{"compound": "bare Co(0001)", "system": "surface Co atom (bonded to 9 Co, and to Al of the adsorbate; level with the adsorbate-free surface's top heavy atom; one of 3 alike) beside the adsorbed product of the step AlMe3 → AlMe2* + Me*, coverage 1.19 per nm²", "method": "RPBE ΔSCF on r2SCAN+rVV10 geometries", "remark": "its lab check passed, but had no case like this; the product may have lower forms; about the mean of a spin-split line", "Co 2p3/2 chemical shift referenced to the substrate's own Co 2p3/2 line [eV]": -0.13}
{"compound": "solution-phase oxidation by HO2⁻ of the Si–Si linkage in Si(SiH3)F2–SiH3 (a cluster mimicking silicon, with water as solvent)", "system": "microsolvated by 6 additional H2O, c(etchant) = 1 mol/L, oxidation in multiple steps", "method": "LC-ωPBE-D3(BJ)/SMD//B3LYP-D4", "remark": "this method missed its lab check; no saddle was found, so a constrained structure stands in for it", "relative Gibbs energy of TS1 (Si-O formation, 25 °C, separated reactants taken as zero) [kJ/mol]": 21.4}
{"compound": "amorphous Ta3N5 with one added Mo atom", "system": "charge state +2, EF at midgap, averaged over the lowest-energy site of each cell", "method": "r2SCAN+rVV10 on r2SCAN geometries", "remark": "not checked against measurements; a learned potential made the glass", "insertion energy relative to bulk Mo [eV]": -1.68, "solution energy relative to an isolated Mo atom [eV]": -7.67}
{"compound": "IGZO (InGaZnO4)", "system": "recoiling O atom, layered Ga/Zn-ordered structure (b < a < c), PKA bonded to 1 Ga and 3 In, 182-atom supercell at 0 K, recoil along [-0.93 1 -0.13], 51° from aiming at a bonded neighbour, passing 0.7 Å from the O atom 3.3 Å ahead, one trajectory after a 20.6 eV recoil", "method": "r2SCAN molecular dynamics", "residual Ga vacancy count": 0.00, "residual In vacancy count": 0.00, "residual O vacancy count": 1, "residual Zn vacancy count": 0.00, "final count of defect atoms (interstitials + shifted atoms + antisites)": 1, "number of replacement atoms (excluding antisites)": 0.00}
{"compound": "Cu on Si's site near the interface of pseudomorphic Si0.75Ge0.25 on Si(001)", "system": "2.0 Å into the Si0.75Ge0.25 from interface 1, at a site bonded to 4 Si", "method": "HISS", "remark": "one site in one model; shallow levels aren't counted", "preferred charge state in the p-type limit (Fermi level at the Si0.75Ge0.25 VBM) [e]": 0.00, "most stable defect charge when the Fermi energy is at the bottom of the Si0.75Ge0.25 conduction band [e]": -2}
{"compound": "tetragonal (P42/nmc) ZrO2 with Sr on 3.12% of the cation sites, compensating vacancies on 1.56% of the O sites and uncompensated vacancies on 3.12% of the O sites", "system": "stress-free, one quasi-random Zr31SrO61 cell", "method": "DFT-HSE06", "remark": "not checked against measurements; the tetragonal cell is distorted, and is tetragonal only on average", "smallest of the three pseudocubic lattice parameters [angstrom]": 5.098, "middle pseudocubic lattice parameter [angstrom]": 5.108, "pseudocubic long-axis length [angstrom]": 5.189}
{"compound": "titanium aluminum nitride (TiAlN2)", "space_group": "No. 141", "system": "point defect C_i, non-ground-state site, C occupying an N site and displacing that N, CN 3 Al / 3 Ti, host N off lattice sites, d = 0.04 Å to nearest ideal N site", "method": "DFT-r2SCAN", "remark": "rough, from a coarse k-mesh", "relaxation volume [Å^3]": 11.8}
{"compound": "the aqueous cleavage of the In-P bond of In(OH)2(H2O)-PH2 (a cluster model of InP) by OH⁻", "system": "2 further explicit waters, etchant at 1 mol/L, hydrolysis", "method": "ωB97M-V/C-PCM//B3LYP-D4", "remark": "this method missed its lab check; includes the metal's uptake of water; the metal may hold too few waters", "free energy of the pre-reaction complex with respect to the isolated reactants at 25 °C [kJ/mol]": -71.1, "ΔG(TS1) relative to the separated reactants, In-P bond breaking, 25 °C [kJ/mol]": 37.6, "Gibbs energy of the intermediate with respect to the separated reactants at 25 °C, broken-bond species with no new non-water group on the metal [kJ/mol]": 27.7, "Gibbs free energy change from the isolated reactants to the second transition state (hydrogen transfer) at 25 °C [kJ/mol]": 34.5, "ΔG of the product complex vs. separated reactants (25 °C) [kJ/mol]": -27.8}
{"compound": "P impurity at the Σ9 (114)[1-10] symmetric tilt grain boundary in face-centered cubic Cu", "system": "A = 1.08 nm² per solute", "method": "DFT-r2SCAN", "remark": "not checked against measurements; the fracture surfaces are metastable", "segregation energy to the free surface, referenced to a substitutional solute in bulk Cu, most favourable site on either fracture surface (negative favours segregation) [eV]": -1.26}
{"compound": "Si vacancy near the SiO2 interface on both polar faces of 4H-SiC (model 3)", "system": "3.2 Å into 4H-SiC from interface 1 (Si face, (0001), 4H-SiC/SiO2), site bonded to 4 C", "method": "DFT-HSE06", "remark": "one site in one model; the defect moves or rebonds away from this site", "net spin moment of the cell at charge +1 [μB]": 1, "nearest C–C spacing across the vacancy for q = +1 [angstrom]": 1.56, "Hirshfeld spin population of the most spin-polarized atom, C, charge state +1 [μB]": 0.48}
{"compound": "aqueous conversion of [In(CH2N5)2(OH)(H2O)3] (distorted octahedral, singlet, ligand bound by 2 ring N) to [In(CH2N5)(CH3N5)(OH)2(H2O)] (trigonal bipyramidal, singlet, ligand bound by 2 ring N, protonated at ring N)", "system": "balanced by liquid water; ligand, in any protonation state: 5-aminotetrazolate", "method": "LC-ωPBE-D3(BJ)/SMD//B3LYP-D4 with no outer waters", "remark": "not checked against measurements", "standard Gibbs free energy change at 25 °C [kJ/mol]": -7.2}
{"compound": "P21/c monoclinic phase of Hf0.5Zr0.5O2 with C dopants at 1.56% of anion sites and charge-neutralizing O vacancies at 1.56% of sites", "system": "stress-free, Hf16Zr16CO62 SQS supercell, one configuration", "method": "r2SCAN+rVV10", "remark": "not checked against measurements", "one third of the trace of the optical dielectric tensor": 4.84}
{"compound": "the reaction Ru(cyclo[CH2CHCHCHCHCH])(CO)3* → Ru(CO)3* + cyclo[CH2CHCHCHCHCH]* on Ru(0001)", "method": "harmonic transition-state theory on rev-vdW-DF2", "remark": "this method missed its lab check on barriers; a ligand is bound by another atom than usual; the saddle is mainly another motion than the bond's breaking", "log10 of the reverse rate coefficient in s⁻¹ per surface site at 300 °C, for unit coverages of the reacting species": 3.4}
{"compound": "α-quartz SiO2(0001) with 9.7 geminal silanols per nm²", "system": "etch step (*O)SiF3 + HF(g) + H2O(g) → *OH + H2O(g) + SiF4(g) (HF breaking the last Si-O back bond, with H2O as the proton's relay; once the site has reacted with 1 HF), 1.44 nm² cell", "method": "rev-vdW-DF2//r2SCAN+rVV10", "remark": "r2SCAN+rVV10 missed its lab check on barriers; a higher saddle may lie on the way", "energy of the TS referenced to the separated reactants [eV]": -0.02}
{"compound": "pristine wurtzite ZnO(10-10)", "system": "etch step SF4(g) → F (on 2 Zn) + SF3 (on 1 O) (SF4 breaking its S-F bond), lateral cell size: 1.34 nm²", "method": "r2SCAN+rVV10", "remark": "the saddle covers only a later part of the step", "scissile F–S bond length in the transition structure [angstrom]": 2.30}
{"compound": "titanium aluminum nitride (Ti2AlN)", "space_group": "No. 194", "system": "K diffusion by exchange with a vacancy, on the Al sublattice, in a pair with one Al vacancy", "method": "DFT-r2SCAN", "Bader atomic charge of potassium in the transition-state configuration [e]": 0.40, "magnetic moment of K at the transition state [μB]": 0, "relaxation volume at the saddle point [Å^3]": 13.4, "shortest K–Ti separation in the transition-state geometry [angstrom]": 2.77, "shortest K–Al separation in the transition-state geometry [angstrom]": 3.06}